Computed values

HfO2 with the monoclinic P21/c structure and 3.12% cationic substitution by Te, zero stress, one Hf31TeO64 special quasirandom structure (SQS) by HSE06 => orientationally averaged static dielectric constant, clamped cell 17.5, minimum principal value of the static relative permittivity tensor at fixed strain 14.9, second-largest principal static permittivity at constant strain 18.1, greatest principal value of the static relative permittivity tensor at zero strain change 19.4
Ga1 N1, silver on the gallium site (Ag_{Ga}), total magnetic moment 1 μB for q = -1 and 0 μB for q = -2, metastable configuration at q = -1 by DD-r2SCAN + one-dimensional multiphonon theory with HSE06 coupling (remark: from an extrapolated curve; other routes probably dominate; depends on where the coupling is taken; such values missed their lab check badly, and real capture can be far faster) => direct multiphonon hole capture cross-section at 300 K, charge state -2 2.8e-23 cm²
Si, substitutional iridium (Ir_{Si}), minimum-energy configuration at every charge state by DD-r2SCAN (remark: the spin is unsure) => P_min (q = -1, E_F at VBM), lowest principal value of the elastic dipole tensor P_ij (P > 0 for expansion) -8.0 eV, middle principal elastic dipole moment at charge -1, Fermi level at VBM (sign convention: positive expands the crystal) -7.0 eV, highest principal component of the elastic dipole tensor, P_max (charge state -1, Fermi level at the valence band maximum, positive for expansion of the host) 7.8 eV
fluorine transfer from adsorbed SiFI to the Si-terminated (10-11) surface of hexagonal MoSi2 to form adsorbed SiI by rev-vdW-DF2 (remark: this method missed its lab check; the surface itself rearranges) => activation energy from the adsorbed reactant 0.49 eV